Computed values

Mg-Zr co-doped h-BN-like GaN (16.7% Mg, 16.7% Zr of cation sites), constrained to be planar, film constrained in plane to the (0001) net of the wurtzite phase, equibiaxial strain +2%, alloy modeled by one Ga32Mg8Zr8N48 SQS
functional: r2SCAN+rVV10
effective coordination number of N: 3.5
mean bond length of N: 1.962 Å

sphalerite-type GaN with Be and Si occupying 25% and 25% of the cation sublattice, respectively, zero pressure, one Ga24Be12Si12N48 SQS
functional: r2SCAN+rVV10
effective coordination number of N: 3.7
mean bond length of N: 1.831 Å

Mg-Hf co-doped h-BN-like GaN (8.33% Mg, 8.33% Hf of cation sites), constrained to be planar, film constrained in plane to the (0001) net of the wurtzite phase, equibiaxial strain +2%, alloy modeled by one Ga40Mg4Hf4N48 SQS
functional: r2SCAN+rVV10
effective coordination number of N: 3.4
mean bond length of N: 1.923 Å

layered hexagonal (held flat) AlN with B on 8.33% of the cation sites and Gd on 8.33% of the cation sites, stress-free, one quasi-random Al40B4Gd4N48 cell
functional: r2SCAN+rVV10
effective coordination number of N: 3.4
mean bond length of N: 1.858 Å